Calculated properties

| formula | space group | theory | enthalpy of formation [eV per atom] |
|---|---|---|---|
| PtCuIrRu | P4mm | DFT (PBE) | 0.0 |